Relaxed structures from a DFT study of AlCl adsorbed on Rh(111) precovered with 9.9 AlCl per nm²

They can include metastable forms and reference structures, such as a clean host or a free molecule. Learned potentials proposed many of the starting structures, and made any amorphous part.

A slab (Al11Cl11Rh64), relaxed in rev-vdW-DF2 with the first 32 atoms held:
86
Lattice="10.7803 0 0 -5.3901 9.336 0 0 0 25" pbc="T T F"
Rh 0 1.556 6
Rh 2.695 1.556 6
Rh 5.39 1.556 6
Rh 8.085 1.556 6
Rh -1.347 3.89 6
Rh 1.347 3.89 6
Rh 4.043 3.89 6
Rh 6.738 3.89 6
Rh -2.695 6.224 6
Rh 0 6.224 6
Rh 2.695 6.224 6
Rh 5.39 6.224 6
Rh -4.043 8.558 6
Rh -1.348 8.558 6
Rh 1.348 8.558 6
Rh 4.043 8.558 6
Rh 1.347 0.778 8.2
Rh 4.043 0.778 8.2
Rh 6.738 0.778 8.2
Rh 9.433 0.778 8.2
Rh 0 3.112 8.2
Rh 2.695 3.112 8.2
Rh 5.39 3.112 8.2
Rh 8.085 3.112 8.2
Rh -1.347 5.446 8.2
Rh 1.347 5.446 8.2
Rh 4.043 5.446 8.2
Rh 6.738 5.446 8.2
Rh -2.695 7.78 8.2
Rh 0 7.78 8.2
Rh 2.695 7.78 8.2
Rh 5.39 7.78 8.2
Rh 1.33 6.997 10.335
Rh 8.089 0.032 10.363
Rh 10.771 0.001 10.403
Rh 1.348 2.34 10.356
Rh 4.034 2.344 10.368
Rh 6.744 2.327 10.392
Rh 9.427 2.325 10.41
Rh -2.691 4.66 10.376
Rh -0.013 4.67 10.374
Rh 2.701 4.677 10.392
Rh 5.377 4.677 10.371
Rh -4.032 7.003 10.402
Rh -1.363 7.005 10.406
Rh 4.037 7.021 10.394
Rh -2.686 9.326 10.387
Rh 0.003 9.329 10.366
Rh 5.35 1.544 12.508
Rh 6.666 3.913 12.526
Rh 1.418 8.552 12.477
Rh 0.019 1.547 12.565
Rh 2.669 1.557 12.56
Rh -1.351 3.825 12.635
Rh 1.356 3.88 12.593
Rh 0.019 6.223 12.573
Rh 2.655 6.279 12.575
Rh 5.344 6.261 12.59
Rh -4.046 8.552 12.641
Rh -2.738 6.172 12.677
Rh 3.997 8.642 12.702
Rh 4.035 3.881 12.809
Rh -1.276 8.564 12.81
Rh 7.656 1.737 13.969
Al 5.886 0.023 14.484
Al 2.607 0.069 14.534
Al 5.524 2.957 14.509
Al 7.986 4.286 14.509
Al 0.126 4.558 14.502
Al 2.492 3.001 14.56
Al 3.83 5.566 14.553
Al -1.451 6.936 14.578
Al 5.488 7.854 14.561
Al 9.846 1.422 14.753
Cl 0.068 6.197 16.103
Cl -0.029 3.009 16.223
Cl 5.298 6.222 16.169
Cl 2.73 1.504 16.282
Cl 2.683 4.65 16.308
Cl -2.666 7.819 16.312
Al 7.399 1.735 16.391
Cl 5.032 9.233 16.364
Cl 8.066 4.642 16.649
Cl 0.659 9.123 16.723
Cl 5.439 2.966 16.79
Cl 8.323 1.655 18.31

A slab (Al11Cl11Rh64), relaxed in rev-vdW-DF2 with the first 32 atoms held:
86
Lattice="10.7803 0 0 -5.3901 9.336 0 0 0 25" pbc="T T F"
Rh 0 1.556 6
Rh 2.695 1.556 6
Rh 5.39 1.556 6
Rh 8.085 1.556 6
Rh -1.347 3.89 6
Rh 1.347 3.89 6
Rh 4.043 3.89 6
Rh 6.738 3.89 6
Rh -2.695 6.224 6
Rh 0 6.224 6
Rh 2.695 6.224 6
Rh 5.39 6.224 6
Rh -4.043 8.558 6
Rh -1.348 8.558 6
Rh 1.348 8.558 6
Rh 4.043 8.558 6
Rh 1.347 0.778 8.2
Rh 4.043 0.778 8.2
Rh 6.738 0.778 8.2
Rh 9.433 0.778 8.2
Rh 0 3.112 8.2
Rh 2.695 3.112 8.2
Rh 5.39 3.112 8.2
Rh 8.085 3.112 8.2
Rh -1.347 5.446 8.2
Rh 1.347 5.446 8.2
Rh 4.043 5.446 8.2
Rh 6.738 5.446 8.2
Rh -2.695 7.78 8.2
Rh 0 7.78 8.2
Rh 2.695 7.78 8.2
Rh 5.39 7.78 8.2
Rh 8.085 0.017 10.409
Rh 10.774 0.003 10.377
Rh 1.348 2.341 10.352
Rh 4.044 2.337 10.371
Rh 6.75 2.326 10.387
Rh 9.421 2.331 10.406
Rh -2.688 4.668 10.369
Rh -0.012 4.676 10.376
Rh 2.697 4.676 10.393
Rh 5.384 4.666 10.38
Rh -4.035 6.998 10.385
Rh -1.35 7.003 10.394
Rh 1.344 7.001 10.373
Rh 4.044 7.011 10.402
Rh -2.689 9.328 10.369
Rh -0.006 9.332 10.358
Rh 0.015 1.556 12.537
Rh 2.672 1.566 12.531
Rh 5.374 1.564 12.55
Rh 1.347 3.883 12.597
Rh 6.709 3.889 12.56
Rh -2.728 6.207 12.645
Rh 0.007 6.218 12.589
Rh 5.376 6.226 12.581
Rh 1.346 8.546 12.56
Rh -4.063 8.555 12.596
Rh -1.345 3.858 12.66
Rh 2.678 6.244 12.659
Rh -1.352 8.568 12.725
Rh 4.051 8.585 12.748
Rh 4.041 3.871 12.769
Rh 8.047 1.558 12.895
Al 2.537 0.103 14.5
Al 5.587 0.139 14.462
Al 2.509 2.983 14.537
Al 5.607 2.957 14.498
Al 7.938 4.52 14.491
Al 0.126 4.558 14.536
Al 2.518 7.895 14.539
Al 9.698 1.432 14.644
Al 3.901 5.423 14.594
Al -1.438 6.999 14.554
Al 5.589 7.794 14.58
Cl -0.081 6.167 16.142
Cl -0.276 2.978 16.183
Cl 5.303 6.18 16.169
Cl -2.838 7.791 16.212
Cl 10.538 0.014 16.255
Cl 2.567 1.519 16.25
Cl 2.556 4.578 16.265
Cl 5.379 3.028 16.61
Cl 7.984 4.609 16.629
Cl -0.034 9.312 16.57
Cl 2.587 7.77 16.674

A slab (Al11Cl11Rh64), relaxed in rev-vdW-DF2 with the first 32 atoms held:
86
Lattice="10.7803 0 0 -5.3901 9.336 0 0 0 25" pbc="T T F"
Rh 0 1.556 6
Rh 2.695 1.556 6
Rh 5.39 1.556 6
Rh 8.085 1.556 6
Rh -1.347 3.89 6
Rh 1.347 3.89 6
Rh 4.043 3.89 6
Rh 6.738 3.89 6
Rh -2.695 6.224 6
Rh 0 6.224 6
Rh 2.695 6.224 6
Rh 5.39 6.224 6
Rh -4.043 8.558 6
Rh -1.348 8.558 6
Rh 1.348 8.558 6
Rh 4.043 8.558 6
Rh 1.347 0.778 8.2
Rh 4.043 0.778 8.2
Rh 6.738 0.778 8.2
Rh 9.433 0.778 8.2
Rh 0 3.112 8.2
Rh 2.695 3.112 8.2
Rh 5.39 3.112 8.2
Rh 8.085 3.112 8.2
Rh -1.347 5.446 8.2
Rh 1.347 5.446 8.2
Rh 4.043 5.446 8.2
Rh 6.738 5.446 8.2
Rh -2.695 7.78 8.2
Rh 0 7.78 8.2
Rh 2.695 7.78 8.2
Rh 5.39 7.78 8.2
Rh -0.003 0.003 10.39
Rh 8.093 0.009 10.378
Rh 1.334 2.329 10.385
Rh 4.044 2.338 10.373
Rh 6.738 2.346 10.407
Rh 9.424 2.327 10.373
Rh -0.002 4.674 10.38
Rh 2.699 4.665 10.402
Rh 5.398 4.66 10.412
Rh 8.067 4.659 10.385
Rh -4.046 7.01 10.359
Rh -1.351 7.002 10.37
Rh 1.346 6.993 10.393
Rh 4.041 7.003 10.376
Rh -2.712 9.333 10.368
Rh 0.002 9.329 10.352
Rh 5.367 1.542 12.528
Rh -2.694 6.231 12.545
Rh -1.344 8.571 12.547
Rh 2.688 1.572 12.584
Rh -1.347 3.911 12.558
Rh 1.342 3.901 12.581
Rh 5.365 6.232 12.561
Rh 1.325 8.559 12.586
Rh 4.019 8.558 12.572
Rh -0.009 1.593 12.661
Rh 8.044 1.568 12.68
Rh 4.049 3.869 12.74
Rh 2.708 6.23 12.679
Rh -4.042 8.556 12.729
Rh -0.024 6.232 12.769
Rh 6.745 3.92 12.885
Al 2.858 0.09 14.506
Al -1.406 2.534 14.501
Al -1.607 5.335 14.494
Al 4.22 5.53 14.542
Al 6.747 6.758 14.461
Al -0.03 8.001 14.54
Al 2.534 9.254 14.532
Al 0.034 0.073 14.556
Al 5.848 2.529 14.639
Al 2.604 2.931 14.57
Al 1.378 5.567 14.601
Cl 4.031 8.634 16.139
Cl 1.421 0.88 16.217
Cl 6.755 1.054 16.186
Cl 4.179 2.52 16.235
Cl 1.349 3.967 16.169
Cl 1.329 7.153 16.268
Cl -1.327 8.671 16.257
Cl -1.357 2.433 16.639
Cl -1.419 5.479 16.606
Cl -4.052 7.022 16.571
Cl 4.079 5.524 16.678

A slab (Al11Cl11Rh64), relaxed in rev-vdW-DF2 with the first 32 atoms held:
86
Lattice="10.7803 0 0 -5.3901 9.336 0 0 0 25" pbc="T T F"
Rh 0 1.556 6
Rh 2.695 1.556 6
Rh 5.39 1.556 6
Rh 8.085 1.556 6
Rh -1.347 3.89 6
Rh 1.347 3.89 6
Rh 4.043 3.89 6
Rh 6.738 3.89 6
Rh -2.695 6.224 6
Rh 0 6.224 6
Rh 2.695 6.224 6
Rh 5.39 6.224 6
Rh -4.043 8.558 6
Rh -1.348 8.558 6
Rh 1.348 8.558 6
Rh 4.043 8.558 6
Rh 1.347 0.778 8.2
Rh 4.043 0.778 8.2
Rh 6.738 0.778 8.2
Rh 9.433 0.778 8.2
Rh 0 3.112 8.2
Rh 2.695 3.112 8.2
Rh 5.39 3.112 8.2
Rh 8.085 3.112 8.2
Rh -1.347 5.446 8.2
Rh 1.347 5.446 8.2
Rh 4.043 5.446 8.2
Rh 6.738 5.446 8.2
Rh -2.695 7.78 8.2
Rh 0 7.78 8.2
Rh 2.695 7.78 8.2
Rh 5.39 7.78 8.2
Rh 2.701 0.004 10.357
Rh 5.393 0.006 10.406
Rh 8.07 0.016 10.395
Rh 1.335 2.337 10.373
Rh 4.056 2.328 10.375
Rh 6.735 2.33 10.405
Rh 9.419 2.322 10.385
Rh -2.696 4.671 10.401
Rh 0.003 4.673 10.369
Rh 2.694 4.664 10.359
Rh 5.405 4.673 10.379
Rh -1.355 7.004 10.359
Rh 1.346 7.029 10.364
Rh 4.043 7.009 10.382
Rh 6.739 6.995 10.408
Rh 5.39 9.325 10.369
Rh 4.024 3.916 12.54
Rh -1.412 8.536 12.534
Rh 0.015 1.534 12.621
Rh 2.659 1.563 12.579
Rh -1.3 3.889 12.587
Rh 1.342 3.893 12.556
Rh 6.736 3.929 12.614
Rh -0.014 6.243 12.555
Rh 2.667 6.214 12.562
Rh -4.032 8.563 12.613
Rh 4.048 8.566 12.574
Rh 8.106 1.609 12.748
Rh 1.326 8.56 12.736
Rh 5.344 1.569 12.764
Rh -2.657 6.239 12.753
Rh 5.384 6.216 12.773
Al 3.785 2.522 14.498
Al -1.103 5.364 14.524
Al 3.797 5.375 14.504
Al 1.349 6.829 14.514
Al 5.29 7.851 14.521
Al -0.351 9.235 14.54
Al 2.822 9.294 14.517
Al 1.516 0.816 14.59
Al -1.033 2.459 14.614
Al 6.705 2.509 14.553
Al 6.821 5.402 14.605
Cl 3.47 0.797 16.129
Cl 0.785 2.457 16.052
Cl -1.983 3.971 16.183
Cl 3.467 3.986 16.245
Cl 0.549 5.554 16.196
Cl 3.469 7.072 16.155
Cl -4.503 8.651 16.322
Cl 8.904 0.849 16.41
Cl 0.646 8.537 16.398
Cl 6.147 2.398 16.633
Cl 6.333 5.642 16.702

A slab (Al10Cl10Rh64), relaxed in rev-vdW-DF2 with the first 32 atoms held:
84
Lattice="10.7803 0 0 -5.3901 9.336 0 0 0 25" pbc="T T F"
Rh 0 1.556 6
Rh 2.695 1.556 6
Rh 5.39 1.556 6
Rh 8.085 1.556 6
Rh -1.347 3.89 6
Rh 1.347 3.89 6
Rh 4.043 3.89 6
Rh 6.738 3.89 6
Rh -2.695 6.224 6
Rh 0 6.224 6
Rh 2.695 6.224 6
Rh 5.39 6.224 6
Rh -4.043 8.558 6
Rh -1.348 8.558 6
Rh 1.348 8.558 6
Rh 4.043 8.558 6
Rh 1.347 0.778 8.2
Rh 4.043 0.778 8.2
Rh 6.738 0.778 8.2
Rh 9.433 0.778 8.2
Rh 0 3.112 8.2
Rh 2.695 3.112 8.2
Rh 5.39 3.112 8.2
Rh 8.085 3.112 8.2
Rh -1.347 5.446 8.2
Rh 1.347 5.446 8.2
Rh 4.043 5.446 8.2
Rh 6.738 5.446 8.2
Rh -2.695 7.78 8.2
Rh 0 7.78 8.2
Rh 2.695 7.78 8.2
Rh 5.39 7.78 8.2
Rh -4.042 7.004 10.335
Rh -0.005 0.01 10.37
Rh 2.691 0.003 10.354
Rh 5.401 0.002 10.36
Rh 8.08 0.024 10.39
Rh 1.335 2.319 10.39
Rh 4.051 2.345 10.379
Rh 6.741 2.346 10.42
Rh 9.417 2.33 10.402
Rh -0.005 4.658 10.394
Rh 2.689 4.669 10.402
Rh 5.404 4.671 10.401
Rh 8.072 4.657 10.399
Rh -1.34 6.991 10.361
Rh 1.346 6.99 10.417
Rh 4.034 7.006 10.359
Rh 5.36 1.55 12.536
Rh -2.72 6.28 12.501
Rh 5.384 6.299 12.512
Rh -1.335 8.548 12.542
Rh 4.018 8.546 12.549
Rh 2.696 1.552 12.596
Rh -1.351 3.912 12.617
Rh 1.339 3.869 12.598
Rh 4.029 3.916 12.65
Rh -4.019 8.532 12.604
Rh 1.314 8.556 12.631
Rh 0.014 1.541 12.655
Rh -0.041 6.196 12.733
Rh 2.722 6.236 12.651
Rh 8.05 1.556 12.817
Rh 6.715 3.94 12.983
Al -1.138 2.487 14.532
Al 2.897 2.912 14.547
Al -2.409 5.08 14.517
Al 5.103 5.09 14.533
Al -0.051 7.816 14.54
Al 5.449 9.109 14.5
Al -2.571 9.293 14.486
Al 6.282 2.201 14.648
Al 1.393 5.395 14.551
Al 2.618 9.07 14.569
Cl 1.409 0.568 16.23
Cl 4.429 2.397 16.157
Cl 1.693 3.863 16.226
Cl 4.108 8.399 16.169
Cl -1.306 8.532 16.244
Cl 1.292 6.889 16.288
Cl 6.959 0.84 16.354
Cl 5.024 5.476 16.62
Cl -2.375 5.553 16.577
Cl -1.179 2.538 16.66
